Li₄IBr₃ [Pm-3m] by vdW-DF (remark: doubtful: it includes the strain energy of another functional's geometry) -> ΔEf -1.7 eV atom⁻¹
CuIrNb₂ [Pmm2], at the lattice parameters of Mo₂IrCu by r2SCAN+D3(BJ)-ATM -> N(E) within ~0.2 eV of EF 0.718 states/eV per atom, Fermi velocity averaged over the Fermi surface 3.892 10⁵ m/s
InSc2N3 [P3m1] by PBEsol -> c33 230.8 GPa, c44 37.36 GPa, Hill-averaged Poisson ratio 0.356, speed of sound (longitudinal, polycrystalline) 6.634 km s⁻¹, speed of sound (shear waves, polycrystal) 3.135 km s⁻¹, Debye temperature from elastic wave velocities 429.4 K
LuAuSn [F-43m] by PET-OMAD-S (machine-learned potential) -> Hill-averaged shear modulus GH 38.22 GPa, modulus of elasticity (Hill average) 100.5 GPa, c11 138.5 GPa, c12 66.91 GPa, c44 39.93 GPa, Hill-averaged Poisson ratio 0.315
Sc₂Ni₃S₂ [R-3m] by PBEsol -> density 5.392 g/cm^3, average nearest-neighbor distance 2.297 angstrom, cell length a 5.143 angstrom, unit-cell parameter c 13.32 angstrom, average distance from the Sc site to its first coordination shell 2.655 angstrom
ZnMgO₂ [P3m1], +1.5% strain applied along the [0001] axis by PBEsol -> average electron effective mass 0.24 m0
AlB2-type VB2 [P6/mmm] by PBEsol -> c13 134.4 GPa, c33 511.5 GPa, c44 242.3 GPa, Hill-averaged Poisson ratio 0.168, speed of sound (longitudinal, polycrystalline) 11.05 km s⁻¹, speed of sound (shear waves, polycrystal) 6.979 km s⁻¹
T2-Al₂MgC₂, +1% strain applied along the [11-20] axis by PBEsol on HSE06 bands with spin–orbit coupling -> directionally averaged electron mobility at 300 K 221.3 cm²/(V s), longitudinal electron mobility (parallel to stress, 300 K) 287.9 cm²/(V s), average electron mobility perpendicular to the stress at 300 K 188.1 cm²/(V s), isotropically averaged hole mobility (T = 300 K) 57.23 cm²/(V s), μp (∥ stress, 300 K) 17.81 cm²/(V s), mean transverse hole mobility μh (⊥ loading axis, T = 300 K) 76.93 cm²/(V s)